Relaxed structures from a DFT study of Al(CH3)2Cl adsorbed on Al/Sc-terminated Al3Sc(111) precovered with 2.5 (MeCp) per nm²

They can include metastable forms and reference structures, such as a clean host or a free molecule. Learned potentials proposed many of the starting structures, and made any amorphous part.

A slab (Al85C32ClH41Sc28), relaxed in rev-vdW-DF2 with the first 56 atoms held:
187
Lattice="15.3199 0 0 -7.66 13.2674 0 0 0 27.5" pbc="T T F"
Sc 0 0 6
Al 7.66 0 6
Al 2.736 0.948 6
Al 10.396 0.948 6
Sc 5.471 1.895 6
Al 13.131 1.895 6
Al 0.547 2.843 6
Al 8.207 2.843 6
Al 3.283 3.791 6
Sc 10.943 3.791 6
Al -1.641 4.738 6
Al 6.019 4.738 6
Sc 1.094 5.686 6
Al 8.754 5.686 6
Al -3.83 6.634 6
Al 3.83 6.634 6
Al -1.094 7.581 6
Sc 6.566 7.581 6
Al 1.641 8.529 6
Al 9.301 8.529 6
Sc -3.283 9.477 6
Al 4.377 9.477 6
Al -0.547 10.424 6
Al 7.113 10.424 6
Al -5.471 11.372 6
Sc 2.189 11.372 6
Al -2.736 12.32 6
Al 4.924 12.32 6
Al 6.019 0.316 8.364
Al 13.678 0.316 8.364
Al 1.094 1.264 8.364
Sc 8.754 1.264 8.364
Al 3.83 2.211 8.364
Al 11.49 2.211 8.364
Sc -1.094 3.159 8.364
Al 6.566 3.159 8.364
Al 1.641 4.107 8.364
Al 9.301 4.107 8.364
Sc 4.377 5.054 8.364
Al 12.037 5.054 8.364
Al -0.547 6.002 8.364
Al 7.113 6.002 8.364
Al 2.189 6.95 8.364
Sc 9.848 6.95 8.364
Al -2.736 7.897 8.364
Al 4.924 7.897 8.364
Sc 0 8.845 8.364
Al 7.66 8.845 8.364
Al -4.924 9.793 8.364
Al 2.736 9.793 8.364
Al -2.189 10.74 8.364
Sc 5.471 10.74 8.364
Al 0.547 11.688 8.364
Al 8.207 11.688 8.364
Sc -4.377 12.636 8.364
Al 3.283 12.636 8.364
Sc 12.071 0.614 10.686
Sc 2.182 2.521 10.743
Sc 7.64 4.429 10.691
Sc -2.174 6.323 10.687
Sc 3.281 8.207 10.718
Sc 8.783 10.098 10.734
Sc -1.063 12.043 10.716
Al -5.982 12.951 10.741
Al 4.366 0.617 10.787
Al -0.568 1.641 10.786
Al 7.135 1.618 10.756
Al 9.873 2.567 10.787
Al 4.891 3.476 10.776
Al 2.695 5.349 10.789
Al 10.41 5.337 10.77
Al 5.487 6.337 10.804
Al 0.551 7.249 10.794
Al 8.191 7.243 10.798
Al -1.676 9.195 10.752
Al 6.04 9.153 10.845
Al 1.109 10.157 10.765
Al -3.813 11.06 10.818
Al 3.839 11.058 10.815
Al 6.563 11.958 10.764
Al 1.69 12.983 10.818
Al 12.558 3.468 10.854
Al -0.013 4.422 10.855
Al -4.362 8.192 10.85
Sc 0.017 0.017 13.047
Al 7.739 0.131 13.039
Al 5.951 4.68 13.017
Al 3.817 6.527 13.007
Al -1.111 7.684 12.964
Al 1.591 8.635 12.986
Al 10.47 1.171 13.083
Al 8.898 5.609 13.11
Al 11.473 6.442 13.089
Al 9.252 8.394 13.056
Al 4.419 9.528 13.122
Al -0.574 10.382 13.053
Al -5.469 11.492 13.131
Al 5.025 12.305 13.096
Al -2.743 12.351 13.122
Al 2.746 0.942 13.247
Sc 5.507 1.896 13.217
Al 0.507 2.837 13.194
Al 8.326 2.881 13.163
Al -1.752 4.653 13.181
Al 7.13 10.443 13.22
Al 13.127 1.91 13.288
Al 3.294 3.752 13.334
Sc 1.036 5.767 13.537
Sc 2.196 11.441 13.516
Sc 6.521 7.495 13.631
Sc -3.344 9.47 13.553
Sc 10.919 3.792 14.477
H 0.289 8.373 15.405
H 6.719 4.835 15.516
C 0.592 7.335 15.494
H 9.68 8.269 15.499
C -4.68 8.774 15.532
C 6.556 5.911 15.575
H 4.339 6.024 15.564
C 5.286 6.546 15.62
C 1.929 6.876 15.607
H 2.816 7.501 15.601
C 1.169 12.467 15.557
C 2.566 12.757 15.634
H 0.361 13.199 15.603
H 10.674 0.478 15.651
C -0.272 6.219 15.682
H -1.356 6.256 15.744
H -3.236 7.068 15.669
C -3.413 8.139 15.661
C -4.487 10.174 15.72
C 1.026 11.061 15.712
Cl 6.012 1.742 15.757
H 0.086 10.526 15.794
H 5.246 10.646 15.817
H -5.282 10.912 15.828
Al 3.769 2.265 15.902
H -0.863 3.42 15.946
C 1.883 5.486 15.886
C 7.534 6.894 15.897
C 5.489 7.91 15.945
C -2.458 9.148 15.944
C 2.319 10.498 15.876
C 3.276 11.552 15.869
H -2.699 12.533 15.864
C 0.53 5.074 15.957
H 7.628 10.188 16.042
C -3.11 10.404 16.001
H -4.939 13.075 15.957
H 2.73 4.852 16.11
H 8.586 6.689 16.059
C 6.882 8.131 16.148
H 4.708 8.639 16.144
H 2.524 9.46 16.123
H 5.251 12.385 16.11
H -1.42 8.971 16.21
H 13.066 1.475 16.273
H 0.81 2.974 16.336
C 4.7 11.457 16.316
C 2.634 0.741 16.527
H 1.568 1.023 16.515
C 0.048 3.754 16.463
C 9.536 4.082 16.523
H 8.475 4.294 16.453
C -2.516 11.673 16.522
C 10.106 2.79 16.64
C 10.588 5.026 16.591
H 10.487 6.106 16.593
H 9.537 1.865 16.684
C 11.807 4.312 16.747
H -1.433 11.587 16.665
C 11.513 2.921 16.803
C 7.498 9.357 16.758
H -2.531 4.754 16.895
C 12.478 1.82 17.142
H 8.482 9.13 17.186
H 4.536 4.437 17.296
C 3.953 3.517 17.444
H 4.739 11.274 17.405
H 11.944 0.951 17.549
H -0.178 3.822 17.542
H -2.96 11.922 17.5
H 2.909 0.538 17.578
H 6.861 9.731 17.573
H 13.195 2.158 17.904
H 2.996 3.779 17.921
H 4.514 2.899 18.169

A slab (Al85C32ClH41Sc28), relaxed in rev-vdW-DF2 with the first 56 atoms held:
187
Lattice="15.3199 0 0 -7.66 13.2674 0 0 0 27.5" pbc="T T F"
Sc 0 0 6
Al 7.66 0 6
Al 2.736 0.948 6
Al 10.396 0.948 6
Sc 5.471 1.895 6
Al 13.131 1.895 6
Al 0.547 2.843 6
Al 8.207 2.843 6
Al 3.283 3.791 6
Sc 10.943 3.791 6
Al -1.641 4.738 6
Al 6.019 4.738 6
Sc 1.094 5.686 6
Al 8.754 5.686 6
Al -3.83 6.634 6
Al 3.83 6.634 6
Al -1.094 7.581 6
Sc 6.566 7.581 6
Al 1.641 8.529 6
Al 9.301 8.529 6
Sc -3.283 9.477 6
Al 4.377 9.477 6
Al -0.547 10.424 6
Al 7.113 10.424 6
Al -5.471 11.372 6
Sc 2.189 11.372 6
Al -2.736 12.32 6
Al 4.924 12.32 6
Al 6.019 0.316 8.364
Al 13.678 0.316 8.364
Al 1.094 1.264 8.364
Sc 8.754 1.264 8.364
Al 3.83 2.211 8.364
Al 11.49 2.211 8.364
Sc -1.094 3.159 8.364
Al 6.566 3.159 8.364
Al 1.641 4.107 8.364
Al 9.301 4.107 8.364
Sc 4.377 5.054 8.364
Al 12.037 5.054 8.364
Al -0.547 6.002 8.364
Al 7.113 6.002 8.364
Al 2.189 6.95 8.364
Sc 9.848 6.95 8.364
Al -2.736 7.897 8.364
Al 4.924 7.897 8.364
Sc 0 8.845 8.364
Al 7.66 8.845 8.364
Al -4.924 9.793 8.364
Al 2.736 9.793 8.364
Al -2.189 10.74 8.364
Sc 5.471 10.74 8.364
Al 0.547 11.688 8.364
Al 8.207 11.688 8.364
Sc -4.377 12.636 8.364
Al 3.283 12.636 8.364
Sc 12.07 0.618 10.686
Sc 2.18 2.524 10.743
Sc 7.639 4.432 10.691
Sc -2.175 6.325 10.687
Sc 3.279 8.21 10.719
Al -1.678 9.199 10.75
Sc 8.782 10.101 10.735
Sc -1.064 12.046 10.716
Al -5.984 12.955 10.74
Al 4.365 0.621 10.786
Al -0.57 1.645 10.786
Al 7.132 1.622 10.754
Al 9.872 2.571 10.784
Al 4.889 3.48 10.777
Al 10.409 5.34 10.774
Al 2.692 5.352 10.788
Al 5.486 6.34 10.803
Al 8.19 7.247 10.798
Al 0.549 7.254 10.799
Al 6.038 9.157 10.847
Al 1.108 10.161 10.763
Al -3.814 11.064 10.82
Al 3.837 11.062 10.813
Al 6.562 11.961 10.764
Al 1.688 12.988 10.82
Al 12.557 3.471 10.854
Al -0.014 4.425 10.856
Al -4.363 8.195 10.851
Sc 0.015 0.024 13.047
Al 7.733 0.141 13.039
Al 5.95 4.688 13.016
Al 3.813 6.53 13.006
Al -1.121 7.692 12.964
Al 1.592 8.646 12.988
Al 10.471 1.183 13.08
Al 8.892 5.618 13.112
Al 11.471 6.453 13.093
Al 9.25 8.399 13.057
Al 4.411 9.54 13.123
Al -0.579 10.387 13.052
Al -5.473 11.499 13.13
Al 5.021 12.311 13.098
Al -2.744 12.36 13.122
Al 2.745 0.947 13.242
Sc 5.503 1.905 13.217
Al 0.506 2.845 13.198
Al 8.323 2.888 13.163
Al -1.756 4.659 13.18
Al 7.127 10.451 13.219
Al 13.124 1.917 13.291
Al 3.287 3.761 13.337
Sc 1.03 5.779 13.538
Sc 2.188 11.453 13.516
Sc 6.514 7.507 13.626
Sc -3.35 9.481 13.558
Sc 10.912 3.806 14.479
H 0.265 8.404 15.386
H 6.694 4.86 15.528
C 0.571 7.367 15.481
H 9.664 8.29 15.499
C -4.697 8.798 15.534
C 1.15 12.503 15.541
H 10.659 0.508 15.641
C 6.532 5.937 15.579
H 4.315 6.053 15.555
C 5.263 6.575 15.611
C 1.908 6.911 15.604
H 2.794 7.538 15.597
C 2.548 12.788 15.625
H 0.345 13.238 15.587
H -1.376 6.287 15.73
C -0.292 6.251 15.673
H -3.25 7.096 15.686
C -3.43 8.166 15.674
C -4.508 10.2 15.717
C 1.002 11.098 15.708
Cl 5.997 1.763 15.759
H 0.058 10.568 15.79
H 5.223 10.677 15.828
H -5.304 10.935 15.819
Al 3.757 2.301 15.898
C 1.863 5.524 15.895
C 7.51 6.92 15.904
C 5.467 7.941 15.93
C 2.292 10.532 15.885
C 3.252 11.583 15.874
H -2.694 12.557 15.851
H -0.873 3.448 15.951
C 0.511 5.11 15.962
C -2.478 9.178 15.957
H 7.593 10.221 16.038
C -3.133 10.433 16.006
H -4.94 13.108 15.966
H 2.711 4.893 16.127
H 8.561 6.715 16.074
C 6.859 8.159 16.142
H 4.685 8.671 16.122
H 2.492 9.496 16.14
H 5.226 12.416 16.119
H -1.441 9.005 16.23
H 13.062 1.51 16.293
C 4.676 11.488 16.324
H 0.796 3.017 16.375
H 8.458 4.313 16.446
C 2.607 0.784 16.513
H 1.54 1.057 16.457
C 0.028 3.794 16.478
C 9.52 4.105 16.519
C -2.545 11.705 16.527
C 10.092 2.815 16.645
C 10.569 5.051 16.586
H 10.465 6.131 16.581
H 9.526 1.888 16.694
C 11.789 4.341 16.749
H -1.467 11.609 16.71
C 11.498 2.949 16.81
C 7.472 9.387 16.752
H -2.551 4.786 16.896
C 12.464 1.852 17.156
H 8.461 9.163 17.173
H 4.529 4.47 17.293
C 3.947 3.549 17.441
H 4.712 11.306 17.413
H -3.021 11.974 17.485
H 2.846 0.603 17.578
H 11.929 0.98 17.557
H -0.217 3.876 17.552
H 6.839 9.754 17.574
H 13.173 2.191 17.927
H 2.992 3.811 17.923
H 4.51 2.93 18.163

A slab (Al85C32ClH41Sc28), relaxed in rev-vdW-DF2 with the first 56 atoms held:
187
Lattice="15.3199 0 0 -7.66 13.2674 0 0 0 27.5" pbc="T T F"
Sc 0 0 6
Al 7.66 0 6
Al 2.736 0.948 6
Al 10.396 0.948 6
Sc 5.471 1.895 6
Al 13.131 1.895 6
Al 0.547 2.843 6
Al 8.207 2.843 6
Al 3.283 3.791 6
Sc 10.943 3.791 6
Al -1.641 4.738 6
Al 6.019 4.738 6
Sc 1.094 5.686 6
Al 8.754 5.686 6
Al -3.83 6.634 6
Al 3.83 6.634 6
Al -1.094 7.581 6
Sc 6.566 7.581 6
Al 1.641 8.529 6
Al 9.301 8.529 6
Sc -3.283 9.477 6
Al 4.377 9.477 6
Al -0.547 10.424 6
Al 7.113 10.424 6
Al -5.471 11.372 6
Sc 2.189 11.372 6
Al -2.736 12.32 6
Al 4.924 12.32 6
Al 6.019 0.316 8.364
Al 13.678 0.316 8.364
Al 1.094 1.264 8.364
Sc 8.754 1.264 8.364
Al 3.83 2.211 8.364
Al 11.49 2.211 8.364
Sc -1.094 3.159 8.364
Al 6.566 3.159 8.364
Al 1.641 4.107 8.364
Al 9.301 4.107 8.364
Sc 4.377 5.054 8.364
Al 12.037 5.054 8.364
Al -0.547 6.002 8.364
Al 7.113 6.002 8.364
Al 2.189 6.95 8.364
Sc 9.848 6.95 8.364
Al -2.736 7.897 8.364
Al 4.924 7.897 8.364
Sc 0 8.845 8.364
Al 7.66 8.845 8.364
Al -4.924 9.793 8.364
Al 2.736 9.793 8.364
Al -2.189 10.74 8.364
Sc 5.471 10.74 8.364
Al 0.547 11.688 8.364
Al 8.207 11.688 8.364
Sc -4.377 12.636 8.364
Al 3.283 12.636 8.364
Sc 12.06 0.641 10.724
Sc 2.184 2.525 10.666
Al 9.831 2.486 10.733
Al 12.648 3.486 10.743
Sc 7.635 4.418 10.735
Al 10.369 5.388 10.723
Sc -2.212 6.322 10.693
Sc 3.294 8.229 10.687
Sc 8.783 10.135 10.735
Sc -1.065 11.981 10.694
Al 4.418 0.641 10.85
Al -0.517 1.59 10.837
Al 7.098 1.573 10.812
Al 4.892 3.44 10.843
Al 0.018 4.472 10.791
Al 5.432 6.332 10.755
Al 0.552 7.232 10.77
Al 8.208 7.262 10.752
Al -4.377 8.226 10.83
Al -1.662 9.141 10.81
Al 6.029 9.183 10.779
Al 1.109 10.09 10.843
Al 3.835 11.056 10.814
Al 6.588 12.009 10.827
Al 1.649 12.945 10.832
Al -6 12.986 10.84
Al 2.726 5.376 10.896
Al -3.789 11.073 10.858
Sc 10.965 3.787 13.008
Al 5.862 4.844 12.984
Al 7.649 0.074 13.117
Al 2.904 1.027 13.131
Al 10.398 0.984 13.145
Al 13.145 2.019 13.112
Al 8.34 2.786 13.079
Al 0.571 3.029 13.054
Al 11.43 6.545 13.072
Al -0.994 7.535 13.098
Al 1.593 8.366 13.061
Al 9.245 8.442 13.079
Al 4.471 9.455 13.105
Al -0.596 10.336 13.059
Al -5.385 11.504 13.108
Al 4.942 12.242 13.078
Al -1.633 4.75 13.229
Al 8.799 5.677 13.154
Sc 6.565 7.545 13.23
Al 7.091 10.385 13.154
Al -2.679 12.429 13.23
Al 3.225 3.833 13.251
Al 3.764 6.641 13.264
Sc -0.004 0.039 13.548
Sc 2.183 11.341 13.525
Sc -3.344 9.418 13.597
Sc 5.623 2.099 13.999
Sc 1.044 5.701 14.317
H 6.794 4.608 15.076
C 14.525 1.185 15.644
H 1.269 2.061 15.638
H -3.484 6.791 15.599
C -3.528 7.881 15.597
H 9.583 8.252 15.615
C -4.725 8.658 15.599
H 2.785 8.948 15.564
H 0.233 9.836 15.578
C 2.466 9.987 15.596
C 1.123 10.457 15.604
C 0.627 1.183 15.66
H 13.878 2.061 15.658
H 11.337 0.862 15.816
H 8.347 2.478 15.773
C 6.505 3.777 15.753
C 3.316 11.107 15.806
C 1.163 11.864 15.801
C -6.604 13.105 15.835
C 6.434 13.109 15.8
C 7.27 2.562 15.897
H 9.693 4.978 15.936
C -2.444 8.759 15.885
C -4.359 10.005 15.867
H 8.217 10.185 15.855
C 7.569 12.268 15.942
H 0.301 12.516 15.911
H 5.405 12.792 15.927
Cl 6.795 7.19 16.015
H -5.048 10.825 16.041
H 4.391 11.038 15.954
H -2.218 12.109 15.966
C 2.515 12.273 15.956
H -5.57 12.799 15.966
C 5.14 3.464 16.101
H 4.32 4.175 16.106
H -1.414 8.456 16.05
C -2.954 10.068 16.072
H -0.394 3.725 16.32
H -1.385 6.211 16.298
H 4.072 6.464 16.266
H 6.518 10.409 16.268
C 6.402 1.575 16.401
C 0.188 4.637 16.381
C -0.333 5.952 16.369
C 7.521 10.841 16.397
C 10.607 0.35 16.465
C 1.596 4.727 16.544
C 0.756 6.851 16.53
H 9.742 1.019 16.566
C 5.095 2.131 16.551
H 2.277 3.887 16.647
H 0.697 7.933 16.619
C -2.219 11.239 16.645
H 6.687 0.577 16.724
C 1.954 6.099 16.659
H -1.177 10.982 16.873
H 3.912 0.382 16.989
H 2.986 1.899 16.969
C 9.351 5.061 16.983
C 3.302 6.636 17.033
Al 7.407 5.295 17.139
C 3.951 1.452 17.234
H 3.263 7.718 17.218
H 9.884 5.917 17.43
H 11.067 0.248 17.463
H 9.681 4.153 17.517
H 7.775 10.775 17.471
H -2.695 11.553 17.589
H 3.653 6.163 17.963
H 4.063 1.534 18.329
H 5.378 5.109 18.753
C 6.472 5.138 18.852
H 6.784 4.209 19.357
H 6.725 5.975 19.522

A slab (Al85C32ClH41Sc28), relaxed in rev-vdW-DF2 with the first 56 atoms held:
187
Lattice="15.3199 0 0 -7.66 13.2674 0 0 0 27.5" pbc="T T F"
Sc 0 0 6
Al 7.66 0 6
Al 2.736 0.948 6
Al 10.396 0.948 6
Sc 5.471 1.895 6
Al 13.131 1.895 6
Al 0.547 2.843 6
Al 8.207 2.843 6
Al 3.283 3.791 6
Sc 10.943 3.791 6
Al -1.641 4.738 6
Al 6.019 4.738 6
Sc 1.094 5.686 6
Al 8.754 5.686 6
Al -3.83 6.634 6
Al 3.83 6.634 6
Al -1.094 7.581 6
Sc 6.566 7.581 6
Al 1.641 8.529 6
Al 9.301 8.529 6
Sc -3.283 9.477 6
Al 4.377 9.477 6
Al -0.547 10.424 6
Al 7.113 10.424 6
Al -5.471 11.372 6
Sc 2.189 11.372 6
Al -2.736 12.32 6
Al 4.924 12.32 6
Al 6.019 0.316 8.364
Al 13.678 0.316 8.364
Al 1.094 1.264 8.364
Sc 8.754 1.264 8.364
Al 3.83 2.211 8.364
Al 11.49 2.211 8.364
Sc -1.094 3.159 8.364
Al 6.566 3.159 8.364
Al 1.641 4.107 8.364
Al 9.301 4.107 8.364
Sc 4.377 5.054 8.364
Al 12.037 5.054 8.364
Al -0.547 6.002 8.364
Al 7.113 6.002 8.364
Al 2.189 6.95 8.364
Sc 9.848 6.95 8.364
Al -2.736 7.897 8.364
Al 4.924 7.897 8.364
Sc 0 8.845 8.364
Al 7.66 8.845 8.364
Al -4.924 9.793 8.364
Al 2.736 9.793 8.364
Al -2.189 10.74 8.364
Sc 5.471 10.74 8.364
Al 0.547 11.688 8.364
Al 8.207 11.688 8.364
Sc -4.377 12.636 8.364
Al 3.283 12.636 8.364
Sc 12.063 0.64 10.727
Sc 2.184 2.526 10.666
Al 9.833 2.485 10.732
Al 12.644 3.489 10.737
Sc 7.634 4.418 10.737
Al 10.368 5.39 10.722
Sc -2.213 6.322 10.691
Al 5.432 6.336 10.748
Al 8.205 7.261 10.749
Sc 3.293 8.23 10.688
Sc 8.783 10.133 10.734
Sc -1.066 11.982 10.695
Al -0.517 1.591 10.835
Al 7.097 1.574 10.811
Al 4.891 3.441 10.84
Al 0.017 4.472 10.789
Al 0.549 7.233 10.771
Al -4.378 8.225 10.83
Al -1.665 9.141 10.807
Al 6.027 9.186 10.782
Al 1.106 10.089 10.846
Al 3.83 11.055 10.811
Al 6.587 12.007 10.831
Al 1.651 12.944 10.833
Al -6.003 12.986 10.837
Al 4.413 0.642 10.859
Al 2.724 5.378 10.89
Al -3.793 11.076 10.862
Sc 10.963 3.789 13.006
Al 5.855 4.852 12.975
Al 7.65 0.074 13.112
Al 2.881 1.022 13.142
Al 10.402 0.982 13.148
Al 13.143 2.03 13.099
Al 8.344 2.785 13.075
Al 0.571 3.033 13.054
Al 11.43 6.545 13.072
Al -1.004 7.539 13.102
Al 1.589 8.363 13.062
Al 9.239 8.439 13.076
Al 4.465 9.459 13.114
Al -0.609 10.333 13.059
Al -5.401 11.512 13.113
Al 4.925 12.233 13.077
Al 3.213 3.841 13.242
Al -1.636 4.753 13.226
Al 8.796 5.679 13.153
Sc 6.559 7.546 13.226
Al 7.096 10.383 13.159
Al -2.684 12.426 13.228
Al 3.756 6.641 13.263
Sc -0.026 0.043 13.546
Sc 2.169 11.339 13.534
Sc -3.359 9.422 13.592
Sc 5.613 2.099 13.953
Sc 1.031 5.705 14.329
H 6.807 4.609 15.051
C 14.428 1.215 15.599
H 13.79 2.098 15.601
H -3.552 6.812 15.616
C -3.588 7.901 15.603
H 9.524 8.285 15.587
C -4.781 8.686 15.572
H 2.736 8.95 15.584
H 0.18 9.835 15.555
C 2.414 9.988 15.61
C 1.071 10.457 15.591
C 0.529 1.2 15.674
H 1.176 2.072 15.669
C 6.494 3.778 15.716
C 6.318 13.142 15.744
H 11.174 0.922 15.818
H 8.322 2.457 15.768
C -4.411 10.035 15.834
C 3.257 11.108 15.845
C 1.104 11.863 15.793
H 5.281 12.839 15.836
C 7.244 2.554 15.874
C -2.506 8.775 15.904
C 7.44 12.294 15.942
H 0.239 12.513 15.893
C -6.724 13.12 15.879
C 5.12 3.481 16.043
H 4.309 4.204 16.039
H 9.669 4.976 15.953
Cl 6.775 7.187 16.015
H -5.098 10.861 15.986
H 4.328 11.04 16.018
H -2.292 12.134 15.973
C 2.451 12.272 15.983
H -1.48 8.469 16.089
C -3.01 10.09 16.067
H 8.204 10.258 16.082
H 6.445 10.375 16.076
H -5.699 12.804 16.053
H 4.019 6.57 16.247
H -0.417 3.739 16.338
H -1.415 6.222 16.285
C 6.356 1.579 16.367
C 0.162 4.654 16.395
C -0.363 5.967 16.368
C 7.362 10.875 16.42
C 10.531 0.348 16.506
C 5.053 2.149 16.495
C 0.722 6.871 16.53
C 1.568 4.75 16.569
H 0.659 7.953 16.611
C -2.279 11.259 16.645
H 6.624 0.579 16.697
H 9.648 0.97 16.712
H 2.253 3.914 16.688
C 1.921 6.123 16.677
H 2.933 1.907 16.827
H -1.233 11.008 16.86
H 3.873 0.406 16.956
C 9.318 5.053 16.997
C 3.268 6.668 17.048
Al 7.371 5.283 17.132
C 3.889 1.485 17.157
H 3.206 7.734 17.307
H 11.083 0.234 17.453
H 9.644 4.142 17.529
H 9.844 5.907 17.455
H 7.358 10.851 17.524
H -2.748 11.561 17.596
H 3.662 6.142 17.931
H 3.949 1.617 18.251
H 5.324 4.983 18.706
C 6.41 5.103 18.829
H 6.78 4.216 19.369
H 6.577 5.976 19.48

A slab (Al85C32ClH41Sc28), relaxed in rev-vdW-DF2 with the first 56 atoms held:
187
Lattice="15.3199 0 0 -7.66 13.2674 0 0 0 27.5" pbc="T T F"
Sc 0 0 6
Al 7.66 0 6
Al 2.736 0.948 6
Al 10.396 0.948 6
Sc 5.471 1.895 6
Al 13.131 1.895 6
Al 0.547 2.843 6
Al 8.207 2.843 6
Al 3.283 3.791 6
Sc 10.943 3.791 6
Al -1.641 4.738 6
Al 6.019 4.738 6
Sc 1.094 5.686 6
Al 8.754 5.686 6
Al -3.83 6.634 6
Al 3.83 6.634 6
Al -1.094 7.581 6
Sc 6.566 7.581 6
Al 1.641 8.529 6
Al 9.301 8.529 6
Sc -3.283 9.477 6
Al 4.377 9.477 6
Al -0.547 10.424 6
Al 7.113 10.424 6
Al -5.471 11.372 6
Sc 2.189 11.372 6
Al -2.736 12.32 6
Al 4.924 12.32 6
Al 6.019 0.316 8.364
Al 13.678 0.316 8.364
Al 1.094 1.264 8.364
Sc 8.754 1.264 8.364
Al 3.83 2.211 8.364
Al 11.49 2.211 8.364
Sc -1.094 3.159 8.364
Al 6.566 3.159 8.364
Al 1.641 4.107 8.364
Al 9.301 4.107 8.364
Sc 4.377 5.054 8.364
Al 12.037 5.054 8.364
Al -0.547 6.002 8.364
Al 7.113 6.002 8.364
Al 2.189 6.95 8.364
Sc 9.848 6.95 8.364
Al -2.736 7.897 8.364
Al 4.924 7.897 8.364
Sc 0 8.845 8.364
Al 7.66 8.845 8.364
Al -4.924 9.793 8.364
Al 2.736 9.793 8.364
Al -2.189 10.74 8.364
Sc 5.471 10.74 8.364
Al 0.547 11.688 8.364
Al 8.207 11.688 8.364
Sc -4.377 12.636 8.364
Al 3.283 12.636 8.364
Sc 12.04 0.631 10.715
Sc 2.205 2.506 10.733
Sc 7.682 4.444 10.738
Sc -2.179 6.312 10.687
Al 8.25 7.288 10.734
Sc 3.269 8.221 10.728
Al 5.993 9.194 10.738
Sc 8.732 10.108 10.684
Sc -1.074 12.02 10.69
Al 4.404 0.613 10.835
Al -0.542 1.568 10.827
Al 7.098 1.588 10.803
Al 9.856 2.536 10.825
Al 4.944 3.466 10.831
Al 12.568 3.483 10.793
Al 0.03 4.448 10.808
Al 2.729 5.383 10.825
Al 10.418 5.393 10.837
Al 5.437 6.282 10.766
Al -4.36 8.262 10.789
Al -1.671 9.185 10.839
Al 1.047 10.081 10.767
Al -3.828 11.03 10.782
Al 3.86 11.048 10.751
Al 6.568 12.016 10.82
Al -6.04 12.916 10.807
Al 1.635 12.996 10.755
Al 0.531 7.272 10.866
Al 2.733 0.806 13.034
Al -1.616 4.701 13.044
Sc 6.567 7.605 13.022
Sc 2.177 11.373 13.039
Al 13.13 1.98 13.079
Al 8.184 2.756 13.082
Al 0.503 2.883 13.068
Al 3.33 3.868 13.098
Al 8.748 5.846 13.09
Al -3.806 6.825 13.063
Al 1.579 8.625 13.146
Al 7.05 10.379 13.095
Al -5.389 11.299 13.131
Al -2.776 12.143 13.079
Al 0.076 13.261 13.125
Al 10.375 0.911 13.17
Al 6.02 4.793 13.184
Al 3.907 6.624 13.154
Al -1.18 7.705 13.158
Al 9.307 8.556 13.223
Al 4.375 9.491 13.241
Al 4.862 12.245 13.152
Al -0.575 10.437 13.257
Sc 10.885 3.84 13.516
Sc 5.431 1.866 13.592
Sc 7.624 13.239 13.6
Sc 1.101 5.745 13.655
Sc -3.301 9.479 14.305
C 9.981 5.096 15.483
H 9.357 5.99 15.49
H 3.528 0.181 15.583
C 4.354 0.884 15.635
C 11.399 5.062 15.621
C 5.734 0.544 15.687
H 8.457 3.489 15.733
C 9.503 3.767 15.662
H -3.265 5.925 15.67
H -1.507 12.808 15.668
C 0.771 0.81 15.812
C -0.614 1.113 15.76
H -1.049 2.108 15.776
C 4.246 2.288 15.821
C -0.134 5.618 15.828
C 0.488 6.897 15.846
C 6.332 13.153 15.806
H 1.584 1.527 15.881
C 6.461 1.742 15.932
H 3.316 2.839 15.928
C 11.772 3.723 15.906
C 0.893 4.638 15.895
H -1.202 5.424 15.876
H -0.017 7.859 15.894
H 2.621 8.763 15.937
H 7.585 9.928 15.924
C 7.267 12.085 15.932
C -6.757 12.665 15.905
H 5.253 13.034 15.877
H 9.784 0.902 15.984
C 5.548 2.825 16.036
C 10.606 2.918 15.955
H 0.744 3.567 15.991
H 5.249 4.978 16.032
C 2.137 5.319 15.954
C 1.895 6.72 15.953
H 3.905 7.534 16.014
H 7.529 1.781 16.123
H 3.113 4.87 16.104
H 10.617 7.564 16.143
H 5.888 10.428 16.059
H -5.824 12.129 16.052
H 12.772 3.394 16.176
H -0.195 10.276 16.164
C 2.883 7.775 16.347
C -4.101 8.431 16.406
C -4.564 9.785 16.407
H -5.605 10.087 16.359
C 6.916 10.691 16.353
H 11.481 1.026 16.499
C 10.51 1.535 16.519
H 6.889 4.484 16.464
C -2.67 8.468 16.52
C 5.832 4.204 16.554
H -2.029 7.599 16.63
C -3.439 10.622 16.57
C -2.268 9.816 16.663
H -3.457 11.7 16.711
C -0.891 10.295 17.021
H 2.904 7.864 17.447
H -0.923 11.328 17.397
H 6.981 10.611 17.453
H 10.191 1.592 17.574
H 5.573 4.258 17.626
H 8.674 6.514 17.79
H 8.241 8.244 17.795
H -0.461 9.663 17.813
C 8.779 7.457 18.35
Al 10.673 7.907 18.675
Cl -3.407 6.139 18.925
H 8.249 7.32 19.308
H -3.035 9.739 19.541
H -4.711 10.333 19.579
C -4.077 9.447 19.743
H -4.136 9.193 20.814
